Sr2ZnN2 (Fmmm) | SCAN | calculated energy gap 1.1 eV
Cs2PtCl3I3 (R3m) | PBE0@PBE | calculated energy gap 2.7 eV
HfSSe (P-3m1), 2D sheet, 2 layers | HSE03 | calculated energy gap 1.2 eV
HfPtS4 (P2/m), 2D sheet, 1 layer | PBE0@PBE | calculated energy gap 2.1 eV
scandium dodecaboride (Fm-3m) | optB88-vdW | calculated energy gap 0.0 eV [lab value: ScB12 (phase not stated): band gap 0 eV (a metal, no gap)]
Ta2NbN3(010) surface (Amm2), 5.9 Å film | DFT-PBEsol | calculated energy gap 0.0 eV
PaS2 (Fm-3m) | DFT (LDA) | calculated energy gap 0.0 eV
alpha-lithium aluminium oxide(11-20) surface (R-3m), 5.6 Å film | DFT-PBEsol | calculated energy gap 3.5 eV
In2GaAl3Sb5As (Cm) | HSE06@PBE | calculated energy gap 0.8 eV
Al4SbP3 (P-43m) | PBE+D3(BJ) | calculated energy gap 0.5 eV
AlInN2 (Cm) | PBE0 | calculated energy gap 2.9 eV [lab value: Al0.5In0.5N (alloy, wurtzite, P63mc): optical gap 2.56 eV (film, sputtered on sapphire, degenerate n-type 10^20-10^21 cm-3, Burstein-Moss shifted)]
Pt5Au3 (I4/mmm) | DFT-PBE | calculated energy gap 0.0 eV
lead zirconate titanate 50/50(010) surface (Amm2), 16.0 Å film | DFT (LDA) | calculated energy gap 2.3 eV
orthorhombic yttrium nickelate perovskite | RPBE | calculated energy gap 0.0 eV
K4NaCl5 (C2/m) | DFT-HSE06 | calculated energy gap 6.3 eV
Al2PAs(11-20) surface (R3m), 5.9 Å film | HSE06@PBE | calculated energy gap 1.1 eV